As4SeS2 in R-3m, no. 166 by rev-vdW-DF2 => enthalpy of formation -0.11 eV/atom
LaZnAlGaPb in P4mm, no. 99 by GGA-PBEsol => enthalpy of formation -0.29 eV/atom
CsVBr6 in F-43m, no. 216 by GGA-PBEsol => enthalpy of formation -1.10 eV/atom
Y2Cu4Pb5 in I4/mmm by GGA-PBEsol => enthalpy of formation -0.10 eV/atom
VCrFe in P4/nmm, no. 129 by LAK (remark: doubtful) => enthalpy of formation 0.13 eV/atom
InAl5As3Sb3 in P3m1, no. 156 by GGA-PBEsol => enthalpy of formation -0.20 eV/atom
Zr2Ti2C3 in C2/m, no. 12 by PET-OMAD-S (machine-learned potential) => enthalpy of formation -0.88 eV/atom
Rh2Ni3 in I4/mmm, no. 139 by revTPSS (remark: doubtful) => enthalpy of formation 0.07 eV/atom
Cs2CuAuCl2Br4 in I4/mmm, no. 139 by GGA-PBEsol => enthalpy of formation -1.11 eV/atom
Al5N2Sb3 in Cm, no. 8 by PET-MAD-S 1.6 (machine-learned potential) => enthalpy of formation -0.40 eV/atom
Cu4Ag3In3Sn2 in R3m, no. 160 by optPBE-vdW (remark: doubtful: it includes the strain energy of another functional's geometry) => enthalpy of formation 0.11 eV/atom
Ti3WCoAl5 in P4mm, no. 99 by GGA-PBEsol => enthalpy of formation -0.35 eV/atom
RaCaScNbO6 in F-43m, no. 216 by LAK => enthalpy of formation -3.34 eV/atom
TaW4S9Te in R3m, no. 160 by rev-vdW-DF2 => enthalpy of formation -0.89 eV/atom
RbK2Yb3S6 in C2/m, no. 12 by GGA-PBEsol => enthalpy of formation -1.63 eV/atom
La2CdZnBi2O2 in P-4m2, no. 115 by GGA-PBEsol => enthalpy of formation -1.68 eV/atom